First-principles data

When AuCd4 (I4/m) is calculated with r2SCAN+rVV10, the magnetic moment per atom is 0.00 μB/atom.